First-principles data

Compound, System, Theory, Remark, Result
a-HfO2 with a surface OH coverage of 6.7 per nm², "reaction Hf(NMe2)4 → HfC8H24N4(H)* (in which the surface's O-H bond parts, with what it took from the surface in brackets; Hf(NMe2)4 = tetrakis(dimethylamido)hafnium) at a full inhibitor layer of phenylphosphonic acid (bound by PhPO3H2 + OH* → PC6H5O3* + H* + H2O; 3.3 per nm²), surface cell area 1.19 nm², p = 10 Pa", transition-state theory on r²SCAN+rVV10, "not checked against measurements; one patch of a glass that a learned potential made; the product can fall back, so it assumes a further step that takes 1 s; with estimated vibrations", "common logarithm of the net per-site reaction rate in s⁻¹ at 150 °C, competition from other reactions ignored -17.1; common logarithm of the net per-site reaction rate in s⁻¹ at 250 °C, competition from other reactions ignored -17.8; common logarithm of the net per-site reaction rate in s⁻¹ at 350 °C, competition from other reactions ignored -18.3"
bare Mo(110), "reaction MoF6 → MoF5* + F* at a full inhibitor layer of butanal (bound by butanal → C4H7O* + ½ H2; 5.9 per nm²), less one molecule per cell,, 1.54 nm² cell, gas at 10 Pa", transition-state theory on optB88-vdW//r²SCAN+rVV10, "not checked against measurements; from a constrained structure, not a true saddle; other bonds change too; the adsorbed precursor is ionized, so this holds only at about one per cell; the inhibitors move aside, over an unknown barrier; the product can fall back, so it assumes a further step that takes 1 s; the top may be a constrained point on the way into the layer; with estimated vibrations", "common logarithm of the net per-site reaction rate in s⁻¹ at 250 °C, competition from other reactions ignored 2.8; common logarithm of the net per-site reaction rate in s⁻¹ at 400 °C, competition from other reactions ignored 1.6; common logarithm of the net per-site reaction rate in s⁻¹ at 550 °C, competition from other reactions ignored -0.7"